r2SCAN+rVV10 predicts that the 119Sn Mössbauer spectrum of Cs2Sn(NH2)6 (P-3) has an isomer shift against CaSnO3 or SnO2 (Sn) of 0.39 mm/s, a quadrupole splitting (Sn) of 0.10 mm/s, a field gradient Vzz (Sn) of -1.15 ×10²¹ V/m² and a field gradient's asymmetry (Sn) of 0.00.
r2SCAN gives tin-119 Mössbauer spectra of Ba1 P1 Rh2 Sn1 (I4mm) an isomer shift against CaSnO3 or SnO2 (Sn) of 2.00 mm/s, a quadrupole splitting (Sn) of 0.80 mm/s, a field gradient Vzz (Sn) of -9.59 ×10²¹ V/m² and a field gradient's asymmetry (Sn) of 0.00.
r2SCAN predicts that the 119Sn Mössbauer spectrum of Mg3GaSn2 (Cmmm) has an isomer shift against CaSnO3 or SnO2 (Sn) of 2.33 mm/s, a quadrupole splitting (Sn) of -0.95 mm/s, a field gradient Vzz (Sn) of 11.4 ×10²¹ V/m² and a field gradient's asymmetry (Sn) of 0.10.
r2SCAN+rVV10 predicts that tin-119 Mössbauer spectra of La1 Sn1 Te1 (I4/mmm) has an isomer shift against CaSnO3 or SnO2 (Sn) of 2.23 mm/s, a quadrupole splitting (Sn) of 2.00 mm/s, a field gradient Vzz (Sn) of -23.2 ×10²¹ V/m² and a field gradient's asymmetry (Sn) of 0.49.
r2SCAN predicts that tin-119 Mössbauer spectra of Ga1 Pd6 Sn1 Sr2 (C2/m) has an isomer shift against CaSnO3 or SnO2 (Sn) of 1.73 mm/s, a quadrupole splitting (Sn) of 1.81 mm/s, a field gradient Vzz (Sn) of -21.8 ×10²¹ V/m² and a field gradient's asymmetry (Sn) of 0.06.
r2SCAN gives tin-119 Mössbauer spectra of Cu2 Sc2 Sn1 (Cmmm) an isomer shift against CaSnO3 or SnO2 (Sn) of 1.77 mm/s, a quadrupole splitting (Sn) of -1.36 mm/s, a field gradient Vzz (Sn) of 16.4 ×10²¹ V/m² and a field gradient's asymmetry (Sn) of 0.10.
r2SCAN predicts that the 119Sn Mössbauer spectrum of Ce2SnO2 (I4/mmm) has an isomer shift against CaSnO3 or SnO2 (Sn) of 2.16 mm/s, a quadrupole splitting (Sn) of 2.06 mm/s, a field gradient Vzz (Sn) of -24.8 ×10²¹ V/m² and a field gradient's asymmetry (Sn) of 0.00.
r2SCAN+rVV10 gives the 119Sn Mössbauer spectrum of BaAgSn2S4 (Cmcm) an isomer shift against CaSnO3 or SnO2 (Sn) of 3.30 mm/s, a quadrupole splitting (Sn) of 0.41 mm/s, a field gradient Vzz (Sn) of -4.62 ×10²¹ V/m² and a field gradient's asymmetry (Sn) of 0.68.
r2SCAN predicts that tin-119 Mössbauer spectra of Au15 Sn2 Sr2 (R-3m) has an isomer shift against CaSnO3 or SnO2 (Sn) of 2.43 mm/s, a quadrupole splitting (Sn) of 1.52 mm/s, a field gradient Vzz (Sn) of -18.4 ×10²¹ V/m² and a field gradient's asymmetry (Sn) of 0.00.
r2SCAN predicts that the 119Sn Mössbauer spectrum of Y3SnN (Pm-3m) has an isomer shift against CaSnO3 or SnO2 (Sn) of 1.60 mm/s and a quadrupole splitting (Sn) of 0.00 mm/s.
r2SCAN+rVV10 gives tin-119 Mössbauer spectra of Ag2 Cl9 K3 Sn1 (P-3m1) an isomer shift against CaSnO3 or SnO2 (Sn) of 1.12 mm/s, a quadrupole splitting (Sn) of 0.01 mm/s, a field gradient Vzz (Sn) of -0.158 ×10²¹ V/m² and a field gradient's asymmetry (Sn) of 0.00.
r2SCAN predicts that tin-119 Mössbauer spectra of Al1 Au4 Li2 Sn1 (R-3m) has an isomer shift against CaSnO3 or SnO2 (Sn) of 2.01 mm/s, a quadrupole splitting (Sn) of -0.36 mm/s, a field gradient Vzz (Sn) of 4.31 ×10²¹ V/m² and a field gradient's asymmetry (Sn) of 0.00.
r2SCAN gives tin-119 Mössbauer spectra of Nb3 S6 Sn1 (P6_3/mcm) an isomer shift against CaSnO3 or SnO2 (Sn) of 3.83 mm/s, a quadrupole splitting (Sn) of 0.15 mm/s, a field gradient Vzz (Sn) of -1.76 ×10²¹ V/m² and a field gradient's asymmetry (Sn) of 0.00.
r2SCAN gives tin-119 Mössbauer spectra of Mg1 Pt2 Sn1 Sr1 (I-4m2) an isomer shift against CaSnO3 or SnO2 (Sn) of 1.69 mm/s.
r2SCAN gives the 119Sn Mössbauer spectrum of Sr2Pt3Ga4Sn (P-4m2) an isomer shift against CaSnO3 or SnO2 (Sn) of 1.91 mm/s, a quadrupole splitting (Sn) of 1.20 mm/s, a field gradient Vzz (Sn) of -14.4 ×10²¹ V/m² and a field gradient's asymmetry (Sn) of 0.00.
r2SCAN predicts that tin-119 Mössbauer spectra of Ag6 Ca12 Sn1 (Im-3) has an isomer shift against CaSnO3 or SnO2 (Sn) of 1.81 mm/s and a quadrupole splitting (Sn) of 0.00 mm/s.